{"compound": "OH-terminated amorphous HfO2 (6.7 OH nm⁻²)", "system": "reaction O-H* + SiH3Cl → O-SiH3* + HCl, slab cell with a surface area of 1.19 nm²", "method": "rev-vdW-DF2//r²SCAN+rVV10", "remark": "not checked against measurements; one patch of a glass that a learned potential made", "ΔEr for non-interacting reactants going to non-interacting products, with the surface annealed [eV]": -0.27}